DFT results

GGA-PBE run on SnSiGe2 [P3m1], neutral antisite Sn on the Ge sublattice (Sn_Ge) (site 1 of 6), relative to the pure elements, supercell of 36 atoms (remark: doubtful) finished: E_form = 0.01 eV
AM05 run on TaNbAl6 [C2/m], neutral Ta-on-Al antisite (next to 8 Al, 2 Nb and 2 Ta), 24-atom cell, from the pure elements (remark: doubtful: it includes the strain energy of another functional's geometry) finished: E_form = 1.27 eV
r²SCAN+D3(BJ) run on Hg4STe3 [Pmm2], neutral interstitial H atom (H_i), relative to the pure elements, supercell of 32 atoms (remark: doubtful: it includes the strain energy of another functional's geometry) finished: E_form = 0.71 eV
PET-MAD-S 1.6 (machine-learned potential) run on Sb3As [R-3m], neutral Sb vacancy (V_Sb), As-rich chemical potentials, 32 atoms per supercell, biaxial ε∥ = +1.5% in (0001) finished: E_form = 1.35 eV